DFT results

At the PBEsol on r2SCAN geometries level, a neutral nitrogen vacancy (V_N) in hexagonal TaN [#187] (remark: not checked against measurements; may not be converged with the cell's size) shows a formation energy relative to N₂ of 5.04 eV.

At the r²SCAN level, cubic GaP [#216] (under [111] uniaxial tensile stress) shows a minimum acoustic wave modulus ρv_min² (15% strain in tension) of 6.8 GPa.

According to HSE06 ΔSCF, an O atom (bonded to 1 H at 0.98 Å and 2 Si at 1.74 Å; bonded to the added H; 5.2 Å into the amorphous SiO2 from the interface) at interstitial H (charge +1; 5.1 Å into the amorphous SiO2 from the interface) in a stack of Si(111)–SiO₂ interface (remark: atoms' shifts narrowly missed their lab check; one small model of the interface) has an O 1s binding energy shift relative to the average inside the defect-free amorphous SiO₂ of 4.10 eV.

At the harmonic transition-state theory on optB88-vdW//rev-vdW-DF2 level, *SiH₄ → *SiH₃ + *H on Mo(110) predosed with fluorine to 7.1 atoms nm⁻² (1.12 nm² surface supercell) (remark: the same calculation in rev-vdW-DF2 missed its lab check on clean surfaces' barriers; the layer rearranges into a higher form than its reference, and a lower one may exist) shows a log10 of the reactive sticking probability at 300 °C, assuming no blocking by the layer of 0.0.

At the r²SCAN level, an O atom (bonded to 1 In and 3 Zn at 1.98 to 2.14 Å) in low-density a-InGaZnO₄ (ρ = 4.75 g/cm³) (defect-free quenched configuration #8) (remark: such values missed their lab check; a learned potential made the glass) shows a ¹⁷O C_Q of 3.29 MHz and a quadrupolar asymmetry parameter η_Q of 0.22.

According to ωB97M-V//ωB97X-D3(BJ), the gas-phase reaction TeF₃⁻ → TeF₂⁻ + F (remark: not checked against measurements) has a reaction energy for dissociation at 0 K of 3.98 eV.

At the optB88-vdW//rev-vdW-DF2 level, the reaction SiH* → H* + Si* on Si-terminated C49-TiSi2(021) (axes a < c < b) (remark: not checked against measurements) shows a surface reaction energy ΔE, each adsorbate in its own cell of -0.03 eV.

At the LAK on r2SCAN geometries level, an O atom (bonded to 3 In; 2.47 Å from the defect) at interstitial H (charge +1; as a hydroxyl; nearest metals In at 2.5 Å, In at 2.6 Å, In at 2.6 Å, In at 2.9 Å and In at 3.1 Å) in a-In–Ga–Zn–O with cation ratio In:Ga:Zn = 10:1:1 (remark: such values missed their lab check; a learned potential made the glass) shows a ¹⁷O C_Q of 4.62 MHz.